r2SCAN run on EuTmCuS3 [Cmcm, orthorhombic] finished: total magnetization excluding the 4f moments of thulium = 7 μB per formula unit, magnetisation without the thulium 4f contribution = 0.66 T
r2SCAN+rVV10 run on Cs2GdTmS4 [P-3m1, trigonal] finished: total magnetization excluding the 4f moments of thulium = 0.00 μB per formula unit
r2SCAN+rVV10 run on GdTmCl6 [C2] finished: total magnetization excluding the 4f moments of thulium = 7 μB per formula unit, magnetisation without the thulium 4f contribution = 0.34 T
r2SCAN run on Tm2YbS4 [Pnma, orthorhombic] finished: total magnetization excluding the 4f moments of thulium = 0.06 μB per formula unit, magnetisation without the thulium 4f contribution = 0.004 T, Fermi-level spin polarization in percent (Tm 4f moments excluded) = -81